Calculated properties

Calculations on the (110) surface of TiSe in Pnma (6.0 Å film) with PBEsol yield a surface energy of 1.3 J/m2. With HISS, we obtain for the (11-20) surface of trigonal Al<sub>3</sub>Cu<sub>2</sub>Ta<sub>3</sub> in P3m1, No. 156 (thickness t = 4.4 Å) (remark: doubtful: it includes the strain energy of another functional's geometry) a surface energy of 1.8 J/m2. With r2SCAN, we obtain for the (10-10) surface of trigonal Ag<sub>2</sub>Cr<sub>2</sub>Se<sub>6</sub>Ti in P-31m, No. 162 (thickness t = 10.8 Å) a surface energy of 0.6 J/m2. With rev-vdW-DF2, we obtain for the (100) surface of orthorhombic HfNZr<sub>2</sub> in Cmc2<sub>1</sub>, No. 36 (thickness t = 4.8 Å) (remark: doubtful: it includes the strain energy of another functional's geometry) a surface energy of 2.2 J/m2. With r2SCAN+SOC, we obtain for the (110) surface of tetragonal BiIn<sub>2</sub>P in I-42d, No. 122 (thickness t = 8.9 Å) a surface energy of 0.4 J/m2. With HSE06, we obtain for the (010) surface of monoclinic ordered Hg<sub>0.25</sub>Zn<sub>0.75</sub>Te in Cm, No. 8 (thickness t = 10.9 Å) a surface energy of 0.2 J/m2. Calculations on the (100) surface of tetragonal Mg<sub>2</sub>SrZn<sub>2</sub> in I4/mmm, No. 139 (thickness t = 13.3 Å) with r2SCAN+rVV10 yield a surface energy of 0.9 J/m2. Calculations on the (10-10) surface of hexagonal AlPd<sub>6</sub>Sn<sub>2</sub> in P-62m, No. 189 (thickness t = 18.2 Å) with r2SCAN yield a surface energy of 1.3 J/m2.